DFT results

monoclinic HfO2 (P21/c), Ba on Hf's site next to a vacancy of O, on the O site with 3 Hf neighbours at a mean 2.08 Å, net spin 0 μB at charge -2 and 1 μB at charge -3 / DD-r2SCAN (remark: a lower electronic state was found; such barriers missed their lab check, and real ones can be far lower) / classical electron capture barrier at charge -2 from the configuration coordinate diagram 0.03 eV / Marcus electron-capture barrier, q = -2 0.04 eV
gas-phase protolysis Rh(C2H4)2(acac) + PH3 → Rh(C2H4)2(PH2) + Hacac, Hacac: acetylacetone (enol), acac: acetylacetonate / ωB97X-D3(BJ) / ΔS_r(T = 298 K, P = 1 bar) 47.4 J/(mol K) / reaction zero-point energy change ΔE_ZPE 4.9 kJ/mol
AlCl₃/Rh(100) / rev-vdW-DF2 / adsorption-induced change in zero-point energy 0.01 eV / net atoms-in-molecules (AIM) charge of the adsorbate 0.17 e / ΔΦ_ads at an area of 1.16 nm² per adsorbate 0.34 eV / top harmonic vibrational frequency of the adsorbed species 511 cm^-1
amorphous In-Ga-Zn oxide (In:Ga:Zn = 2:1:2), O atom (bonded to 2 Ga and 1 Zn; to 1 In, 2 Ga and 1 Zn without the defect; 3.30 Å from the defect) at interstitial H (charge -1; as a hydroxyl; nearest metals Zn at 2.3 Å, Zn at 2.4 Å, In at 2.4 Å, Zn at 2.5 Å and Ga at 3.3 Å) / LAK on r2SCAN geometries (remark: such values missed their lab check; a learned potential made the glass; it may ionize in a larger cell; metals trap two of the electrons, and in HSE06 such forms are almost never as stable as charge +1) / oxygen-17 quadrupolar coupling C_Q 4.86 MHz
rutile GeO2 (P42/mnm) with W on 4.17% of the Ge sites (1.5×10²¹ cm⁻³), periodic array of neutral dopants, at the undoped r2SCAN lattice, site symmetry mmm / r²SCAN (remark: not checked against measurements; another form is close in energy, and other methods may prefer it) / average relative change in lattice parameter for an unconstrained cell 0.399 % / (c − c₀)/c₀ expected on cell optimisation 0.623 % / in-plane lattice strain (⊥ c) on relaxing the cell 0.287 % / lattice strain Δa/a_0 normalised by the number of dopant atoms per unit volume 2.68 Å3 / calculated shift in band-gap energy when only the dopants' lattice strain is included -0.181 eV
HCO adsorbed on Ru(10-15) precovered with 1.8 (Cp) per nm², 1.69 nm² cell / r2SCAN+rVV10//rev-vdW-DF2 (remark: the same calculation in rev-vdW-DF2 missed its lab check on clean surfaces; the clean surface's cell may differ in width) / ΔE_ads relative to the clean surface (positive = weaker adsorption) 0.08 eV
MgO(111) hydroxylated to 13.1 bridging OH per nm², band of the C-H stretch of CH3 bonded to N (the 3rd highest in wavenumber of 3 such; 6 modes per cell) at the reacting site after the step O-H* + Hf(NMe2)4 → O-Hf(NMe2)3* + HNMe2, supercell cross-section 0.9 nm² / rev-vdW-DF2 (remark: not checked against measurements; the product may have lower forms) / out-of-plane IR intensity per cell 10 km/mol
4H-SiC, F in an interstitial position next to vanadium on the Si site, 4H polytype, 0 charge state, Si site with 4 C neighbors at 1.89–1.90 Å / r²SCAN / average net Bader charge of 3 carbon atoms at a distance of 1.9 Å from the defect centre -2.30 e / average net Bader charge of 2 silicon atoms at a distance of 2.4 Å from the defect centre 2.76 e / average net Bader charge of 2 silicon atoms at a distance of 2.7 Å from the defect centre 2.71 e / average Bader charge of 3 C atoms 2.9 Å from the defect center (lower-valued of 2 types at that distance) -2.66 e / net Bader charge of one carbon atom located 2.9 Å from the center of the defect, for the higher-valued of 2 kinds of site there -2.43 e / Bader charge of one Si atom 3.5 Å from the defect center 2.71 e
polar Pca2₁ Hf0.5Zr0.5O2 with cation-site Y and anion-site F fractions of 3.12% and 1.56% respectively, stress-free, single Zr16Hf15YO63F special quasirandom structure, collective polarization reversal through the nonpolar tetragonal intermediate / r2SCAN+rVV10 (remark: this method missed its lab check; real films switch at far lower fields) / ideal coercive field from the steepest point of the switching energy profile, forward 13.5 MV/cm / homogeneous-switching coercive field from the path's steepest slope, backward 13.9 MV/cm
MoS2 nanosheet one layer thick, carrying 2.9 H adatoms per square nanometre, 1.40 nm^2 surface supercell / r2SCAN+rVV10 (remark: a rebuilt layer, which a real surface needn't reach) / mean Bader charge of added H bonded to 2 Mo -0.26 e / ⟨d(H–Mo)⟩ for added H bonded to 2 Mo 1.863 angstrom
near-interface V_Al in a pseudomorphic Al0.25Ga0.75N/GaN(0001) heterostructure, 1.0 Å inside Al0.25Ga0.75N, measured from interface 2 with the N-polar (000-1) face of GaN, bonded to 4 N / HSE (remark: one site in one model) / integrated spin density in charge state -2 1 μ_B / d_min(N–N) across the vacancy, q = -2 3.47 angstrom / largest atomic Hirshfeld spin population, on N, charge state -2 0.75 μ_B
Si2Cl6 adsorbed on Ge(100)-(2×1) with one OH and one H per dimer, all OH on the same side of the row, not dissociated, surface concentration 0.78E14 cm-2 / rev-vdW-DF2//r2SCAN+rVV10 (remark: not checked against measurements; partly dissociated, with a bond stretched by over 18%) / E_ad (negative values indicate attraction to the surface) -0.77 eV